Simulation summary

At the DD-PBE0 level, one Cl atom replacing one O atom in a-InGaZnO4 cooled at a rate of 3 K ps⁻¹ (O site with d(O–Zn) = 2.02, 2.10 Å and d(O–In) = 2.07, 2.12 Å in the defect-free cell, εF at CBM, μ = ½E(Cl2) and ½E(O2)) (remark: a learned potential made the glass; not checked against measurements; one site in one model; the ion has left its site, so it's more like an interstitial near a neutral vacancy; includes a lasting rearrangement of the glass) shows a formation energy (charge -1) of 2.83 eV.

According to RPBE ΔSCF on r²SCAN+rVV10 geometries, a C atom (in C3H7Cl2Si; bonded to 3 H and C) of reacted Si(nPr)Cl3 (split into C3H7Cl2Si (on O) and Cl (on Mo)) on Mo(110), with half a layer of O in threefold hollows (2×1) (coverage 0.89 per nm²) (remark: not checked against measurements; other products may be lower) has a core-level C 1s binding-energy shift (relative to C bonded to 3 H and C in gaseous Si(nPr)Cl3, after adding the adsorbate-free surface's work function) of -1.23 eV.

According to r²SCAN ΔSCF on r²SCAN+rVV10 geometries, a surface Ru atom (bonded to 2 H and 9 Ru, and to Si of the adsorbate; 1.1 Å below the adsorbate-free surface's top heavy atom) beside reacted SiH3(NiPr2) (split into C6H14NSi (on O and Ru) and 3 × H (on Ru)) on Ru(0001) surface with a 1/4 ML p(2×2) oxygen adlayer in hcp hollow sites (areal coverage of 0.99 per square nanometer) (remark: its lab check passed, but had no case like this; other products may be lower) has a core-level Ru 3d5/2 binding energy (from the Fermi level, calibrated to one measured line) of 279.72 eV, a core-level Ru 3d5/2 binding-energy shift (relative to the substrate's own line) of -0.28 eV, an initial-state part of the Ru 3d5/2 shift (relative to the substrate's own line) of -0.29 eV and a final-state (screening) part of the Ru 3d5/2 shift (relative to the substrate's own line) of 0.01 eV.

At the CCSD(T)//PBE0-D3(BJ) level, the gas-phase reaction SbH2(NEt2) → SbH2 + NEt2 (remark: not checked against measurements) shows a bond dissociation enthalpy at 298 K of 202.7 kJ/mol.

According to r²SCAN+rVV10, a C atom (in C9H23Al2O2; bonded to H, O and 2 C; one of 2 alike) of the adsorbed product of the step O-SiMe3* + [AlMe2(OiPr)]2 → O-Al2Me3(OiPr)2* + SiMe4 (earlier: SiMe3(NMe2) binds at O-H and loses NMe2 as HNMe2) on α-cristobalite SiO2(101) with 4.9 Q³ silanols/nm² (areal coverage of 0.61 per square nanometer) (remark: the product may have lower forms) has a bond length C-H of 1.09 Å, a bond length C-O of 1.45 Å, a bond length C-C of 1.51 Å and a height above the adsorbate-free surface's top heavy atom of 1.7 Å.

At the PBEsol ΔSCF on r²SCAN geometries level, an oxygen-site vacancy (V_O) in dicopper oxide (Cu2O) in Pn-3m (charge 0, atom: O with 4 Cu at 1.85 to 1.94 Å, 3.4 Å from the defect) (remark: such values missed their lab check) shows a core-level O 1s binding-energy shift (relative to the perfect crystal) of -0.31 eV.

At the r²SCAN level, magnesium-site vanadium in magnesia (MgO) (neutral charge state, spin magnetic moment 3 μB) shows a displacement of V from the lattice site of 0.00 Å.

At the transition-state theory on rev-vdW-DF2//r²SCAN+rVV10 (no better than guessing on published processes) level, the initial uptake of (ethylcyclopentadienyl)(pyrrolyl)ruthenium with no inhibitor on bare Ru(0001) versus amorphous TiO2 with 4.1 OH per nm² (precursor at 10 Pa) (remark: this method missed its lab check on sticking probabilities; first steps on ideal surfaces, not a film's selectivity; one patch of a glass that a learned potential made; this approach missed its lab check on selectivity; uptake on Ru(0001) may be too high) shows a log10 of the uptake rate on Ru(0001) over that on TiO2 (150 °C) of 0.3.

According to CCSD(T)//ωB97X-D3(BJ), the gas-phase dissociative electron attachment e⁻ + InMeBr → InMe + Br⁻ (remark: not checked against measurements) has a thermochemical threshold energy at 0 K of -1.09 eV.

According to rev-vdW-DF2, the reaction Ru(Me-amd)(CO)2* → Ru(Me-amd)(CO)* + CO* on Ru/Si-terminated CsCl-type RuSi(110) (Me-amd: N,N'-dimethylacetamidinate) (remark: this method puts whole depositions too far uphill) has a reaction energy (each species adsorbed separately) of -0.07 eV.

According to r²SCAN, a Zn atom (bonded to 4 O; to 5 O without the defect; 3.93 Å from the defect) at an O vacancy (charge 0; the missing O was bonded to 1 In and 2 Ga; nearest metals Ga at 1.6 Å, Ga at 1.6 Å, In at 2.7 Å, Ga at 3.2 Å and Zn at 3.3 Å) in amorphous In-Ga-Zn oxide (In:Ga:Zn = 2:1:2) (remark: such values missed their lab check; a learned potential made the glass) has a quadrupole coupling C_Q of ⁶⁷Zn of -15.5 MHz and a field-gradient asymmetry η of 0.20.

At the RPBE//rev-vdW-DF2 level, O adatom on the Rh(211) surface with an initial O areal density of 16.9 nm⁻² (simulation cell of 1.07 nm² in the surface plane) (remark: the same calculation in rev-vdW-DF2 missed its lab check on clean surfaces; the surface itself rearranges; an adsorbed state may be short-lived; the layer has a lower arrangement that the search missed; may include a further rebuilding of the surface; the layer is metastable) shows a formation energy (against H2O(g) and H2(g)) of 2.01 eV and a change in adsorption energy from the clean surface (positive if weaker) of 1.64 eV.

According to HSE06 on r²SCAN geometries, an O atom (bonded to 1 Ga and 3 Zn; 3.35 Å from the defect) at an O vacancy holding two H (charge 0; as two H on metals; the missing O was bonded to 2 Ga and 1 Zn; nearest metals Ga at 1.7 Å, Zn at 1.9 Å, Ga at 2.9 Å, Zn at 3.4 Å and Zn at 3.6 Å) in amorphous ternary oxide containing gallium and zinc in a mole ratio of 1 to 5 (remark: such values missed their lab check; a learned potential made the glass; includes a lasting rearrangement of the glass; the sign means little, as η is near 1) has a quadrupole coupling C_Q of ¹⁷O of 2.49 MHz.

At the r²SCAN ΔSCF on r²SCAN+rVV10 geometries level, a Mo atom (in Cl4Mo; bonded to 4 Cl, and to 3 Cu of the surface) of the adsorbed product of the step MoCl5 → MoCl4* + Cl* on pristine Cu(111) (areal coverage of 1.14 per square nanometer) (remark: not checked against measurements; the product may have lower forms; about the mean of a spin-split line; less sure for a transition metal in a compound) shows a core-level Mo 3d5/2 binding-energy shift (relative to Mo bonded to 6 C in gaseous hexacarbonylmolybdenum, after adding the adsorbate-free surface's work function) of -1.88 eV, an initial-state part of the Mo 3d5/2 shift (relative to Mo bonded to 6 C in gaseous hexacarbonylmolybdenum, after adding the adsorbate-free surface's work function) of 0.72 eV and a final-state (screening) part of the Mo 3d5/2 shift (relative to Mo bonded to 6 C in gaseous hexacarbonylmolybdenum, after adding the adsorbate-free surface's work function) of -2.60 eV.

At the r²SCAN level, an O atom (neighbours Ga at 1.85 Å (which has 5 O), In at 2.12 Å (5 O), In at 2.12 Å (4 O); 3.27 Å from the defect) at an O vacancy (charge +1; the missing O was bonded to 3 In and 1 Zn; nearest metals In at 1.9 Å, In at 2.1 Å, In at 2.7 Å, Zn at 2.7 Å and In at 3.6 Å) in amorphous 5:1:3 indium-gallium-zinc oxide (remark: a learned potential made the glass; it may ionize in a larger cell; this form is never the stable one in HSE06) shows a net s spin on the atom (in its PAW sphere) of 0.004 electrons and a net p spin on the atom (in its PAW sphere) of 0.052 electrons.

At the r²SCAN+rVV10 level, a surface Ir atom (bonded to 9 Ir, and to N of the adsorbate; level with the adsorbate-free surface's top heavy atom; one of 3 alike) beside the adsorbed product of the step N2H4 → NHNH2* + H* (N2H4 dissociates at a bond to H) on pristine Ir(111) (areal coverage of 0.98 per square nanometer) (remark: the product may have lower forms) shows a shortest bond length Ir-Ir of 2.64 Å, a longest bond length Ir-Ir of 2.80 Å and a bond length Ir-N (to the adsorbate) of 2.13 Å.

According to r²SCAN on HSE06 geometries, a vacancy of O in hexagonal La2O3 in P-3m1 (charge -2, spin 1, on the O site with 4 La at a mean 2.39 Å, about C3v symmetry, nucleus: La with 7 O at 2.37 to 2.77 Å, 6.02 Å from the atom with the most spin) has a net spin on the atom (in its Voronoi cell) of -0.097 electrons.

According to DFT-LDA, wurtzite Al0.67Sc0.33N with B on 8.33% of the cation sites ((0001) film at -3% biaxial strain, one quasi-random Al28Sc16B4N48 cell) (remark: not checked against measurements) has a lattice constant a of 3.132 Å and a lattice constant c of 5.032 Å.

According to r²SCAN with a full core hole, an O atom (neighbours Ga at 1.79 Å (which has 4 O), In at 2.09 Å (5 O), In at 2.10 Å (6 O)) in amorphous 4:1:1 indium-gallium-zinc oxide (defect-free quenched configuration #2, spectral broadening 1 eV, measured ZnO peak used as the energy calibration standard) (remark: such values missed their lab check; a learned potential made the glass) has an onset of the O K-edge absorption (where the cross-section reaches 0.25 Mb) of 532.15 eV, a centroid of the O K-edge absorption (over 528 to 548 eV) of 538.85 eV, a peak energy of the O K-edge absorption (1st of 3 peaks) of 534.0 eV, a peak energy of the O K-edge absorption (2nd of 3 peaks) of 539.1 eV and a peak energy of the O K-edge absorption (3rd of 3 peaks) of 544.2 eV.

According to r²SCAN+rVV10, O-substituted wurtzite Al0.75Sc0.25N (anion-site fraction 6.25%) with compensating cation vacancies (cation-site fraction 2.08%) ((0001) film, -1% epitaxial strain, one Al35Sc12N45O3 SQS supercell) has a mean Bader charge of Al of 2.50 e, a mean Bader charge of Sc of 1.90 e, a mean Bader charge of N of -2.34 e and a mean Bader charge of O of -1.59 e.

At the r²SCAN+rVV10 level, the band of the N-H stretch of weakly hydrogen-bonded NH bonded to three Al (2 modes per cell) at the reacting site before the step N-H* + SiMe3(NMe2) → N-SiMe3* + HNMe2 on (10-10) surface of AlN with one NH2 group bonded to each outermost aluminum and one hydrogen atom to each outermost nitrogen (lateral cell size 0.9 nm²) shows a harmonic wavenumber (intensity-weighted mean) of 3299 cm-1 and a harmonic wavenumber with D in place of H of 2409 cm-1.

At the harmonic transition-state theory on r²SCAN+rVV10//rev-vdW-DF2 level, the TiCl4 + AlCl3 → AlCl4 + TiCl3 reaction with all species adsorbed on Al-terminated Al3Ti(110) (remark: the same calculation in rev-vdW-DF2 missed its lab check on barriers; may include the slab's own magnetism; the program warned about an electronic state; close to its periodic image, so may depend on the cell's size; only an estimate, as no saddle converged) shows a log10 of the backward rate constant in s⁻¹ (300 °C, per site at unit coverages) of 8.0.

According to PBE0-D3(BJ)//ωB97X-D3(BJ), the gas-phase oxidative addition Ru(Me-amd)2(CO) + H2O → RuH(Me-amd)2(OH)(CO) (Me-amd: N,N'-dimethylacetamidinate) (remark: the same calculation in ωB97M-V missed its lab check on transition metals' reaction enthalpies) has a reaction enthalpy at 298 K of 36.5 kJ/mol.

According to rev-vdW-DF2, the reaction RhF6* + Si* → RhF5* + SiF* on Si-terminated MnP-type RhSi(011) (axes b < a < c) (remark: this method missed its lab check; the path may rise further; a lower minimum lies just before the saddle; only an estimate, as no saddle converged; the top lies below the separated reactants or products) has an activation barrier from the separately adsorbed reactants of -0.02 eV.